DFT results

When the (11-20) surface of CsClF6 in R-3 (7.9 Å film) is calculated with LDA, the ionization energy is 8.36 eV. We ran r²SCAN+SOC on Sb substituting for Pd (10-fold site) in Pd3S in Cmcm (8.33% Sb) and found that its density of states within about 0.4 eV of the Fermi energy is 0.521 states/eV per atom.